Computed values

crystal & symmetry & functional & remark & magnetization M [μB/atom] \\
\hline
orthorhombic uranium nickel silicide U2Ni3Si6 & Cmmm, No. 65 & r2SCAN & - & 0.00 \\
orthorhombic intermetallic PrCuZn & Pnma, No. 62 & r2SCAN & 4f moments left out & 0.00 \\
tetragonal scandium vanadium rhodium boride Sc2VRh5B2 & P4/mbm, No. 127 & r2SCAN & - & 0.00 \\
orthorhombic zirconium cobalt phosphide ZrCoP & Pnma, No. 62 & r2SCAN+rVV10 & - & 0.00 \\